Simulation summary

RuIr (space group P4/mmm, no. 123), (110) surface, 9.6 Å thick film by DFT-LDA (remark: doubtful: it includes the strain energy of another functional's geometry) -> specific surface energy 3.69 J/m²
Hf2CSi (space group Imm2, no. 44), (100) surface, 7.7 Å thick film by DFT (PBEsol) -> specific surface energy 2.02 J/m²
AlN (space group F-43m, no. 216), (110) surface, 7.7 Å thick film by DFT (PBE) (remark: doubtful: it includes the strain energy of another functional's geometry) -> specific surface energy 2.31 J/m²
InGaN2 (space group R-3m, no. 166), (10-10) surface, 3.7 Å thick film by DFT-LDA (remark: doubtful: it includes the strain energy of another functional's geometry) -> specific surface energy 1.80 J/m²
Ta2NbC3 (space group I4/mmm, no. 139), (001) surface, 13.5 Å thick film by PET-OMAD-S (machine-learned potential) -> specific surface energy 1.55 J/m²
trigonal Te (space group P3121, no. 152), (0001) surface, 13.9 Å thick film by DFT (PBE) (remark: doubtful: it includes the strain energy of another functional's geometry) -> specific surface energy 0.56 J/m²
Ta2NbSi6 (space group C222), (001) surface, 13.1 Å film by WC (remark: doubtful: it includes the strain energy of another functional's geometry) -> specific surface energy 2.59 J/m²
SrRh2Ge2 (space group I4/mmm, no. 139), (101) surface, 11.8 Å thick film by r2SCAN meta-GGA (remark: doubtful: it includes the strain energy of another functional's geometry) -> specific surface energy 1.34 J/m²
α-KHF2 (space group I4/mcm, no. 140), (100) surface, 11.2 Å thick film by DFT (PBEsol) -> specific surface energy 0.24 J/m²
MgAl (space group R-3m, no. 166), (10-10) surface, 8.8 Å thick film by r2SCAN meta-GGA -> specific surface energy 0.77 J/m²
Co3Ir (space group P63/mmc, no. 194), (0001) surface, 6.2 Å thick film by DFT (PBE) -> specific surface energy 2.13 J/m²
zinc-blende CdSe (space group F-43m), (110) surface, 12.9 Å film by PBE+D4 (remark: doubtful: it includes the strain energy of another functional's geometry) -> specific surface energy 0.44 J/m²
CuAl2-type Ta2Ni, (101) surface, 7.7 Å thick film by MACE-MPA-0 (machine-learned potential) -> specific surface energy 2.46 J/m²
ScInN2 (space group P4/mmm), (110) surface, 4.6 Å film by DFT-LDA (remark: doubtful: it includes the strain energy of another functional's geometry) -> specific surface energy 1.24 J/m²
ZrHfSe4 (space group I-4m2, no. 119), (100) surface, 5.3 Å thick film by PET-OMAD-S (machine-learned potential) -> specific surface energy 0.31 J/m²
Na3As-type Na3Sb, (0001) surface, 9.5 Å thick film by MACE-MPA-0 (machine-learned potential) -> specific surface energy 0.25 J/m²
ZnGeN2 (space group P3m1, no. 156), (11-20) surface, 4.8 Å thick film by DFT (PBE) (remark: doubtful: it includes the strain energy of another functional's geometry) -> specific surface energy 1.21 J/m²
GaAl3PAs3 (space group R3m, no. 160), (11-20) surface, 6.0 Å thick film by PBE+D3(BJ) (remark: doubtful: it includes the strain energy of another functional's geometry) -> specific surface energy 1.03 J/m²
BeAlB (space group F-43m), (110) surface, 5.2 Å film by PET-OMat-S (machine-learned potential) -> specific surface energy 1.93 J/m²
monoclinic ZrO2 (space group P21/c, no. 14), (010) surface, 5.2 Å thick film by DFT (PBE) (remark: doubtful: it includes the strain energy of another functional's geometry) -> specific surface energy 2.23 J/m² [experimental value: ZrO2 (monoclinic, P21/c): mean surface energy = 1.9 J/m² (surface enthalpy, derived from experimental data)]
TaNbN2 (space group Imm2), (100) surface, 4.4 Å film by DFT (PBEsol) -> specific surface energy 3.36 J/m²
orthorhombic Cd2SnO4, (010) surface, 5.0 Å thick film by DFT-LDA (remark: doubtful: it includes the strain energy of another functional's geometry) -> specific surface energy 1.28 J/m²
hexagonal MoP, (11-20) surface, 8.0 Å thick film by DFT (PBEsol) -> specific surface energy 2.76 J/m²
TiNbSi4 (space group Amm2), (010) surface, 7.0 Å film by MACE-MPA-0 (machine-learned potential) -> specific surface energy 2.07 J/m²